Formula & Space group & Functional & Volume per atom [A^3/atom] \\
\hline
Ti4CN2O & P2/m & DFT (LDA) & 9.3 \\
MgSnPbAs$_2$ & Cm & hybrid DFT (HSE06) & 25.6 \\